Calculated properties

| Crystal | Space group | System | Functional | Remark | Result |
|---|---|---|---|---|---|
| orthorhombic Hf0.5Zr0.5O2 slab between the (111) surfaces of two TiN electrodes, with a further 5.6 O atoms per square nanometre | - | O atom (bonded to 2 Hf at 2.14 to 2.29 Å and 3 Ti at 2.17 to 2.47 Å; 1.5 Å outside the electrode's outer plane that the polarization points towards) in a stack | PBEsol ΔSCF on r2SCAN geometries | atoms' shifts narrowly missed their lab check; one small model of the interface; the oxide has a head-to-head domain wall; the oxide's binding energies are probably too high | EB(O 1s) relative to EF, calibrated to one measured peak 531.75 eV |
| Ag | Fm-3m | free-standing 0.77 nm diameter [111] nanowire, 19-atom repeat unit | PBEsol on rescaled r2SCAN geometries | this method missed its lab check on elements' work functions; may not be converged in k-points | work function Φ 4.37 eV |
| amorphous InGaZnO4 with 6.9 OH per nm² | - | Cl atom (bonded to Ga) of intact adsorbed GaCl3, coverage 0.86 per nm² | r2SCAN ΔSCF on r2SCAN+rVV10 geometries | its lab check passed, but had no case like this; one small patch, and a learned potential made the glass; the surface is metastable, as it has a lower form; at best metastable, as a reacted form is lower | Cl 2p3/2 BE (vs. E_vac of the adsorbate-free surface, one-point calibration to experiment) 204.16 eV |
| fcc Ir(111) / Al-terminated θ-CuAl2(110) junction | - | ordered bottom → top, 3:1 lateral supercell, strained ≤2%, close-packed directions in parallel | DFT-r2SCAN | this method missed its lab check; an idealized interface | interfacial work of adhesion, CuAl2 overlayer on Ir 3.69 J m-2 |
| breakdown of CH3CH(C)NCHCNCCH already adsorbed on nickel (111) into CH3CH(C)NCHCNC* and CH* | - | - | harmonic transition-state theory on rev-vdW-DF2 | this method missed its lab check on barriers; the saddle has no imaginary mode on a rigid slab; the surface itself rearranges | log10 of the forward rate constant in s⁻¹ at 200 °C 3.8; log10 of the forward rate constant in s⁻¹ at 300 °C 5.3; log10 of the forward rate constant in s⁻¹ at 400 °C 6.4; log₁₀(k_−1/s⁻¹), reverse step, per site with θ = 1 for each reacting adsorbate, T = 300 °C 2.9 |
| Ge in place of one Mo atom 2.4 Å below the Si-terminated Mo3Si(110) surface | - | - | rev-vdW-DF2 | - | vertical position of Ge above the clean surface's outermost atoms -2.51 Å; shift of Ge from its lattice site 0.18 Å; closest germanium–molybdenum contact distance 2.46 Å; closest germanium–silicon contact distance 2.56 Å; Bader charge of the germanium atom -0.21 e; largest atomic displacement in the host lattice 0.15 Å |
| a-InGaZnO (In:Ga:Zn = 5:1:6) | - | O atom (bonded to 2 In and 2 Zn; 3.08 Å from the defect) at interstitial H (charge +1; as a hydroxyl; nearest metals Zn at 2.2 Å, Zn at 2.5 Å, In at 2.6 Å, In at 2.7 Å and Ga at 2.9 Å) | LAK on r2SCAN geometries | such values missed their lab check; a learned potential made the glass | NQCC C_Q for ¹⁷O 3.29 MHz |
| MoP | P-6m2 | free-standing 1.11 nm thick (0001) film, 7 atomic layers, both faces Mo-terminated, with 5.5 H atoms/nm² adsorbed in an ordered layer on the top face, 300 K, current along [1-100] | RPBE on rescaled r2SCAN geometries | not checked against measurements | ballistic Landauer conductance per width 8.74 G₀/nm; ballistic Landauer conductance per cross-sectional area G/A 0.604 ×10¹⁵ S/m²; ballistic G/A as a fraction of the bulk value 1.01; conductivity ratio σ/σ_bulk assuming equal, constant relaxation times 0.484; ballistic conductance normalised by that of the bare film for the same transport direction 0.926 |